Computed values

orthorhombic ZnGeN2 [No. 33] was studied in the study of doping limits (r²SCAN, against HSE06's band edges), where its p-type pinning level E_pin − E_VBM equals 1.23 eV and its upper limit of the Fermi level under n-type doping, measured down from the CBM equals -0.02 eV.

Within r²SCAN+U+rVV10, the (010) Ta2Cu3O8 surface [No. 2] (remark: may be polar) is found to have a specific surface energy of 1.38 J m⁻².

Within r²SCAN, Li2CaRuSi [P4/nmm] is found to have a shear modulus of 16 GPa and an E-modulus of 42 GPa.

the (0001) Zr3Be2Si2Bi2 surface [No. 164] was studied in r²SCAN, where its specific surface energy equals 0.06 J m⁻².

Within r²SCAN, Ga2Pt4Ir15Ni6 [No. 12] (remark: the magnetic order is undecided) is found to have a maximum local magnetic moment of 0.67 μ_B, a magnetic polarization J of 0.13 T, an unsigned degree of spin polarisation at EF of 21 % and a magnetic energy difference ΔE = E_other − EFM (lowest-energy other order) of 1 meV per magnetic atom.

the (120) Zr6GeSb surface [No. 81] was studied in r²SCAN (remark: perhaps lowered by a distortion), where its specific surface energy equals 1.62 J m⁻².

Within the study of a defect in HSE06 (with r²SCAN's lattice and size correction), O vacancy in Nd2O3 [R-3] (remark: 4f levels left out) is found to have a donor ionisation energy EC − ED calculated with HSE06 of 1.05 eV and a depth of the deepest anion vacancy level from the nearest band edge (HSE06) of 2.11 eV.

Within HSE06, NbNCl2 [No. 12] is found to have a computed Eg^dir of 2.89 eV and a bandgap calculated with spin–orbit coupling (SOC) of 2.70 eV.